Computed values

[PET-OMAD-S (machine-learned potential)] Ru5RhPt2 [P3m1] (remark: without LO-TO splitting): highest Γ-point phonon frequency = 269 cm-1
[DFT (r2SCAN)] (100) orthorhombic Sr₂HfTe₄ surface [No. 55], 8.2-Å-thick slab: ionization potential (IP) = 4.75 eV